DFT results

OH⁻ attack on a SiHF2-GeH3 cluster representing SiGe with Si–Ge bond rupture in aqueous medium, associative pathway, 3 additional explicit waters, etchant concentration 1 mol/L; r2SCAN-D4/SMD//B3LYP-D4 (remark: this method missed its lab check; rough, as its top isn't a saddle; ωB97M-V's barriers for Ge and SiGe are far above those from measured etch rates); Gibbs free energy barrier at 25 °C (largest rise from the reactants or any preceding minimum): 36.0 kJ/mol; common logarithm of the transition-state theory (TST) rate per bond per second in 1 molar etchant at 25 °C: 6.5
HF2⁻-induced Si–Si cleavage of SiH2(OH)-Si(OH)3 in water (cluster model for Si), associative alternative to the lowest reaction path identified, at 1 M etchant with 3 more explicit waters; ωB97M-V/C-PCM//B3LYP-D4 (remark: this method missed its lab check); Gibbs free energy barrier at 25 °C (largest rise from the reactants or any preceding minimum): 72.1 kJ/mol
hydrolytic Si–N scission by the acid H3O⁺(aq) in a SiF3-NHSiH3 cluster representing silicon nitride, associative pathway, 3 additional explicit waters, etchant concentration 1 mol/L; LC-ωPBE-D3(BJ)/SMD//B3LYP-D4 (remark: this method missed its lab check; probably too high, as the hydronium must stay beside the bond; ωB97M-V's Si-N barriers are far below those from measured etch rates); Gibbs free energy barrier at 25 °C (largest rise from the reactants or any preceding minimum): 55.9 kJ/mol; common logarithm of the transition-state theory (TST) rate per bond per second in 1 molar etchant at 25 °C: 3.0
aqueous cleavage of the Si-N bond of Si(NH2)2F-NHSiH3 (a cluster model of silicon nitride) by NH2OH (by its O), associative alternative to the lowest reaction path identified, at 1 M etchant with 3 more explicit waters; r2SCAN-D4/SMD//B3LYP-D4 (remark: this method missed its lab check; ωB97M-V's Si-N barriers are far below those from measured etch rates); Gibbs free energy barrier at 25 °C (largest rise from the reactants or any preceding minimum): 58.4 kJ/mol
the aqueous cleavage of the Si-O bond of Si(OSiH3)F2-OSiH3 (a cluster model of SiO2) by NH3, 3 further explicit waters, etchant at 1 mol/L, associative path; r2SCAN-D4/SMD//B3LYP-D4 (remark: this method missed its lab check); Gibbs free energy of activation ΔG‡ at 25 °C for the greatest climb from the reactants or any previously reached minimum (whether or not on the path): 68.9 kJ/mol; common logarithm of the transition-state theory (TST) rate per bond per second in 1 molar etchant at 25 °C: 0.7
aqueous etch step in which H2O cleaves the Ge-Ge bond of Ge(GeH3)(OH)2-GeH3 (cluster model of Ge) with assistance from H3PO4, reactants plus 3 explicit H2O, etchant conc. 1 M, direct non-adduct route; LC-ωPBE-D3(BJ)/SMD//B3LYP-D4 (remark: this method missed its lab check; ωB97M-V's barriers for Ge and SiGe are far above those from measured etch rates); Gibbs free energy barrier at 25 °C (largest rise from the reactants or any preceding minimum): 151.1 kJ/mol; common logarithm of the transition-state theory (TST) rate per bond per second in 1 molar etchant at 25 °C: -13.7
Si–F cleavage reaction of Si(OH)2F-F with OH⁻ in water, associative alternative to the lowest reaction path identified, at 1 M etchant with 3 more explicit waters; PBE0-D3(BJ)/SMD//B3LYP-D4 (remark: this method missed its lab check); Gibbs free energy barrier at 25 °C (largest rise from the reactants or any preceding minimum): 59.6 kJ/mol
the aqueous cleavage of the Si-O bond of SiF3-OSO2OH (a cluster model of SiO2 in sulfuric acid) by HF2⁻, 3 further explicit waters, etchant at 1 mol/L, an alternative to the lowest path found, associative path; LC-ωPBE-D3(BJ)/SMD//B3LYP-D4 (remark: this method missed its lab check; rough, as a constrained structure stands in for a saddle); Gibbs free energy barrier at 25 °C (largest rise from the reactants or any preceding minimum): 25.7 kJ/mol
Si-N bond breaking in silicon nitride (modeled by the cluster Si(NHSiH3)3-NH2) by H2O with assistance from 1,2-ethanediamine in aqueous solution, associative alternative to the lowest reaction path identified, at 1 M etchant with 3 more explicit waters; ωB97M-V/C-PCM//B3LYP-D4 (remark: this method missed its lab check; ωB97M-V's Si-N barriers are far below those from measured etch rates); Gibbs free energy barrier at 25 °C (largest rise from the reactants or any preceding minimum): 79.7 kJ/mol
aqueous oxidation of the Si-H bond of Si(OSiH3)3-H (a cluster model of silicon's native oxide) by H2O2 with HCl, 3 further explicit waters, etchant at 1 mol/L, its parts already together, an alternative to the lowest path found, one-step oxidation; ωB97M-V/SMD//B3LYP-D4 (remark: this method missed its lab check; probably too high, as this functional overestimates saddles with a long O-O bond); Gibbs free energy barrier at 25 °C (largest rise from the reactants or any preceding minimum): 141.4 kJ/mol
the aqueous cleavage of the Si-H bond of SiH3-H by HF, 3 further explicit waters, etchant at 1 mol/L, associative path; PBE0-D3(BJ)/SMD//B3LYP-D4 (remark: this method missed its lab check); Gibbs free energy barrier at 25 °C (largest rise from the reactants or any preceding minimum): 81.3 kJ/mol; common logarithm of the transition-state theory (TST) rate per bond per second in 1 molar etchant at 25 °C: -1.4
aqueous cleavage of the Ge-Ge bond of GeH2(GeH3)-GeH3 (a cluster model of germanium) by HO2⁻ (keeping its O-O bond), associative alternative to the lowest reaction path identified, at 1 M etchant with 3 more explicit waters; ωB97M-V/SMD//B3LYP-D4 (remark: this method missed its lab check; rough, as a constrained structure stands in for a saddle; ωB97M-V's barriers for Ge and SiGe are far above those from measured etch rates); Gibbs free energy barrier at 25 °C (largest rise from the reactants or any preceding minimum): 105.6 kJ/mol
Ge(OH)F2–OGe(OH)3 + H2O (aqueous Ge–O cleavage, GeO2 cluster model), associative mechanism, in pure water, 3 extra water molecules treated explicitly; ωB97M-V/SMD//B3LYP-D4 (remark: this method missed its lab check); Gibbs free energy of activation ΔG‡ at 25 °C for the greatest climb from the reactants or any previously reached minimum (whether or not on the path): 22.1 kJ/mol; log10 of the Eyring rate constant per bond (s⁻¹) in pure water at 25 °C: 8.9
Si–Si bond oxidation by H2O2 in water (SiH2(OH)-Si(GeH3)3 cluster model of SiGe), 3 additional explicit waters, etchant concentration 1 mol L⁻¹, via a stepwise oxidation mechanism, not the lowest route located; ωB97M-V/C-PCM//B3LYP-D4 (remark: this method missed its lab check); Gibbs free energy barrier at 25 °C (largest rise from the reactants or any preceding minimum): 93.4 kJ/mol
Ge-H hydrolysis of GeH(GeH3)F-H by H2O (Ge cluster model, aqueous), direct reaction in pure water with no adduct, 3 more waters included explicitly, alternative to the lowest route found; ωB97M-V/SMD//B3LYP-D4 (remark: this method missed its lab check; ωB97M-V's barriers for Ge and SiGe are far above those from measured etch rates); Gibbs free energy barrier at 25 °C (largest rise from the reactants or any preceding minimum): 145.9 kJ/mol
the aqueous cleavage of the Si-Si bond of SiH2F-SiH3 (a cluster model of silicon) by HF2⁻, 3 further explicit waters, etchant at 1 mol/L, an alternative to the lowest path found, associative path; DLPNO-CCSD(T)/CBS//B3LYP-D4 plus ωB97M-V/SMD solvation (remark: this method missed its lab check; rough, as a constrained structure stands in for a saddle); Gibbs free energy barrier at 25 °C (largest rise from the reactants or any preceding minimum): 81.6 kJ/mol
the aqueous cleavage of the Si-O bond of SiF3-OPO(OH)2 (a cluster model of phosphosilicate glass) by acid hydrolysis with H3O⁺, 3 further explicit waters, etchant at 1 mol/L, associative path; r2SCAN-D4/SMD//B3LYP-D4 (remark: this method missed its lab check; probably too high, as the hydronium must stay beside the bond); Gibbs free energy of activation ΔG‡ at 25 °C for the greatest climb from the reactants or any previously reached minimum (whether or not on the path): 28.1 kJ/mol; common logarithm of the transition-state theory (TST) rate per bond per second in 1 molar etchant at 25 °C: 7.9
the aqueous cleavage of the Si-H bond of Si-H at a corner of a ten-atom cage cut from silicon and capped with H, as on a (111) face (a cluster model of silicon) by F⁻, 3 further explicit waters, etchant at 1 mol/L, an alternative to the lowest path found, associative path; LC-ωPBE-D3(BJ)/SMD//B3LYP-D4 (remark: this method missed its lab check); Gibbs free energy barrier at 25 °C (largest rise from the reactants or any preceding minimum): 163.2 kJ/mol
H3PO4-promoted aqueous-phase hydrolysis of the Si-N linkage in the Si(CH3)3-NHSiH3 cluster representing SiCN, reactants plus 3 explicit H2O, etchant conc. 1 M, direct non-adduct route; LC-ωPBE-D3(BJ)/SMD//B3LYP-D4 (remark: this method missed its lab check; ωB97M-V's Si-N barriers are far below those from measured etch rates); Gibbs free energy barrier at 25 °C (largest rise from the reactants or any preceding minimum): 47.8 kJ/mol; common logarithm of the transition-state theory (TST) rate per bond per second in 1 molar etchant at 25 °C: 4.4
the aqueous cleavage of the Si-O bond of Si(OH)3-OSiH3 (a cluster model of SiO2) by HF, 3 further explicit waters, etchant at 1 mol/L, associative path; DLPNO-CCSD(T)/CBS//B3LYP-D4 plus ωB97M-V/SMD solvation (remark: this method missed its lab check); Gibbs free energy barrier at 25 °C (largest rise from the reactants or any preceding minimum): 66.8 kJ/mol; common logarithm of the transition-state theory (TST) rate per bond per second in 1 molar etchant at 25 °C: 1.1
aqueous-phase reaction of OH⁻ with the hydrogen-terminated Si10 cage that cleaves the SiH-Si bond at a corner representing the (111) surface, reactants plus 3 explicit H2O, etchant conc. 1 M, direct non-adduct route; ωB97M-V/SMD//B3LYP-D4 (remark: this method missed its lab check); Gibbs free energy barrier at 25 °C (largest rise from the reactants or any preceding minimum): 67.3 kJ/mol; common logarithm of the transition-state theory (TST) rate per bond per second in 1 molar etchant at 25 °C: 1.0; log_10 of the per-bond second-order Eyring rate constant (M⁻¹ s⁻¹) at 25 °C in the dilute limit: 1.0
F⁻-mediated splitting of SiH(GeH3)F-GeH3 (SiGe model cluster) at its Si–Ge bond under aqueous conditions, associative alternative to the lowest reaction path identified, at 1 M etchant with 3 more explicit waters; ωB97M-V/SMD//B3LYP-D4 (remark: this method missed its lab check; rough, as a constrained structure stands in for a saddle; ωB97M-V's barriers for Ge and SiGe are far above those from measured etch rates); Gibbs free energy barrier at 25 °C (largest rise from the reactants or any preceding minimum): 42.7 kJ/mol
the aqueous cleavage of the Si-O bond of SiF3-OPO(OH)2 (a cluster model of phosphosilicate glass) by HF, 3 further explicit waters, etchant at 1 mol/L, associative path; r2SCAN-D4/SMD//B3LYP-D4 (remark: this method missed its lab check); Gibbs free energy barrier at 25 °C (largest rise from the reactants or any preceding minimum): 36.4 kJ/mol; common logarithm of the transition-state theory (TST) rate per bond per second in 1 molar etchant at 25 °C: 6.4
cleavage of the Ge-H bond in Ge(GeH3)2(OH)-H (Ge cluster model) by aqueous HF2⁻, associative pathway, 3 additional explicit waters, etchant concentration 1 mol/L; r2SCAN-D4/SMD//B3LYP-D4 (remark: this method missed its lab check; ωB97M-V's barriers for Ge and SiGe are far above those from measured etch rates); Gibbs free energy barrier at 25 °C (largest rise from the reactants or any preceding minimum): 99.2 kJ/mol; common logarithm of the transition-state theory (TST) rate per bond per second in 1 molar etchant at 25 °C: -4.6